First-principles data

| crystal | symmetry | functional | surface energy γ [J m⁻²] |
|---|---|---|---|
| (011̄2)-oriented LaZr₂CN₂ surface | P3̄m1, #164 | DFT-r2SCAN | 1.17 |